Within ωB97X-D3(BJ), the WH2(CH3)4···SiH3CH3 product complex formed by gas-phase ligand exchange between WH(CH3)5 and SiH4 (calculated as a singlet) is found to have a MBO of the extra H–Si bond between the two reactants of 0.28 and a Hirshfeld charge of the first reactant fragment of -0.01 e.